[ωB97M-V//ωB97X-D3(BJ)] gaseous AlCl2(NC4H8), name: dichloro(pyrrolidino)aluminium: vertical ionization energy = 8.74 eV
[RPBE] Co (P63/mmc), B trapped at a vacancy, ferromagnetic, B next to 12 Co, including the vacancy's formation, B taken from B2H6 with release of H2 (remark: not checked against measurements): solution energy (without zero-point energy) = 1.13 eV, solution energy (with zero-point energy) = 0.72 eV
[ωB97M-V with measured sublimation enthalpies and rev-vdW-DF2's formation energy of the solid] reaction Ni(tmeda)Cl2(g) + 3/2 Si2H6(g) → NiSi2(s) + tmeda(g) + SiCl2(g) + 9/2 H2(g), tmeda: tetramethylethylenediamine (remark: this method missed its lab check): reaction enthalpy at 298 K = -0.62 eV
[r2SCAN] α-Al2O3 (R-3c, rhombohedral), substitutional Mo on the Al site (MoAl), ground-state configuration in each charge state (remark: not checked against measurements): relaxation volume (charge -1, Fermi level at the valence band top) = 11.0 Å³, relaxation volume (charge -1, Fermi level at the conduction band bottom) = 3.1 Å³
[PBE0-D3(BJ)] gas-phase reaction ZnCl(OMe) → ZnCl + OMe (remark: not checked against measurements): bond dissociation enthalpy at 298 K = 316.1 kJ/mol, reaction entropy at 298 K and 1 bar = 149 J/(mol K)
[rev-vdW-DF2//r²SCAN+rVV10] H-terminated Si(001)-(2×1) except at the reaction site, reaction Br* + H* → HBr(g) (recombinative desorption) at the two atoms of one dimer (Si-Br and Si-H), cell cross-section 2.36 nm² parallel to the surface (remark: not checked against measurements): reaction energy (to the separated products) = 2.89 eV, reaction energy (to the adsorbed products, before desorption) = 2.55 eV, desorption energy of the gaseous product = 0.34 eV
[r2SCAN] V_Al on Al-terminated C15-Al2Sc(111), bulk-terminated, minimum-surface-energy termination (remark: this method missed its lab check on pure metals' adatoms): migration barrier = 0.64 eV, activation energy of diffusion, formation plus migration (stoichiometric crystal at 300 °C) = 1.63 eV
[r²SCAN+rVV10] initially bare InP(110), after adsorbing 2.0 HCl per nm², 1.47 nm² cell (remark: from a provisional projection): mean H-P ICOHP (added H bonded to 1 P) = -6.50 eV, mean H-P bond order ICOBI (added H bonded to 1 P) = 0.95